{"formula": "RhPt2Pd2Au3", "sg": "P2/m", "case": "-3% biaxial strain in the (001) plane, other dimensions held", "xc": "DFT (PBE)", "strain energy Es [meV per atom]": 41.65, "average in-plane normal stress (+ tensile, − compressive) [GPa]": -15.10}
{"formula": "hawleyite (CdS)", "case": "+1% (001) biaxial strain", "xc": "DFT (PBE)", "strain energy Es [meV per atom]": 0.754, "average in-plane normal stress (+ tensile, − compressive) [GPa]": 0.462}
{"formula": "Te₅Se₇", "sg": "P1, No. 1", "case": "+2% biaxial strain in (001), no Poisson relaxation", "xc": "r²SCAN+D3(BJ)", "remark": "doubtful: it relaxed to a cell whose proportions differ from the given one's by over 8%", "strain energy Es [meV per atom]": 4.731, "average in-plane normal stress (+ tensile, − compressive) [GPa]": 1.282}
{"formula": "Na₂LiCo₃O₆", "sg": "C2/m, No. 12", "case": "-3% (001) biaxial strain", "xc": "DFT (PBE)", "strain energy Es [meV per atom]": 14.30, "average in-plane normal stress (+ tensile, − compressive) [GPa]": -8.364}
{"formula": "chalcopyrite CuInSe₂", "sg": "I-42d, No. 122", "case": "+0.5% (001) biaxial strain", "xc": "DFT (PBEsol)", "strain energy Es [meV per atom]": 0.194, "average in-plane normal stress (+ tensile, − compressive) [GPa]": 0.299}
{"formula": "Mg₂Zn₃S₅", "sg": "R3m, No. 160", "case": "-1.5% (0001) biaxial strain", "xc": "PET-MAD-S 1.6+D3(BJ) (machine-learned potential)", "strain energy Es [meV per atom]": 4.099, "average in-plane normal stress (+ tensile, − compressive) [GPa]": -2.128}
{"formula": "Al₄Se₃S", "sg": "P3m1, No. 156", "case": "-1% (0001) biaxial strain", "xc": "PBEsol+D3", "strain energy Es [meV per atom]": 1.791, "average in-plane normal stress (+ tensile, − compressive) [GPa]": -1.242}
{"formula": "Ni₃Cu₃Sn₂", "sg": "Pm, No. 6", "case": "uniaxially strained by -0.75% along [001]", "xc": "MACE-MPA-0 (machine-learned potential)", "strain energy Es [meV per atom]": 0.319, "uniaxial tensile stress (negative in compression) [GPa]": -1.027}
{"formula": "R-Nb₂O₅", "case": "uniaxially strained by +2% along [100]", "xc": "PET-OMat-S (machine-learned potential)", "strain energy Es [meV per atom]": 2.929, "uniaxial tensile stress (negative in compression) [GPa]": 3.235}
{"formula": "hexagonal La2O3", "sg": "P-3m1", "case": "-0.75% biaxial strain in the (10-10) plane", "xc": "r²SCAN+D4", "strain energy Es [meV per atom]": 0.841, "average in-plane normal stress (+ tensile, − compressive) [GPa]": -0.941}
{"formula": "zincblende ZnS", "case": "uniaxially strained by +0.75% along [111]", "xc": "DFT (PBEsol)", "strain energy Es [meV per atom]": 0.345, "uniaxial tensile stress (negative in compression) [GPa]": 0.907}
{"formula": "cubic perovskite CsPbF₃", "case": "uniaxially strained by +1% along [001]", "xc": "DFT (PBEsol)", "strain energy Es [meV per atom]": 0.387, "uniaxial tensile stress (negative in compression) [GPa]": 0.819}